According to scalar-relativistic MP2, the H–Y pair (neutral atoms, isolated) (lowest electronic state found, spin-unrestricted) (remark: unlike r2SCAN's) has a net number of unpaired spins at a separation of 0.05 Å of 2, a net number of unpaired spins at a separation of 0.07 Å of 2, a net number of unpaired spins at a separation of 0.1 Å of 2, a net number of unpaired spins at a separation of 0.125 Å of 2, a net number of unpaired spins at a separation of 0.15 Å of 2 and a net number of unpaired spins at a separation of 0.2 Å of 2.
According to scalar-relativistic r2SCAN, the Ar–Rh pair (neutral atoms, isolated) (lowest electronic state found, spin-unrestricted) has a net number of unpaired spins at a separation of 1.2 Å of 1, a net number of unpaired spins at a separation of 1.3 Å of 1, a net number of unpaired spins at a separation of 1.4 Å of 1, a net number of unpaired spins at a separation of 1.5 Å of 1, a net number of unpaired spins at a separation of 1.6 Å of 1 and a net number of unpaired spins at a separation of 1.8 Å of 1.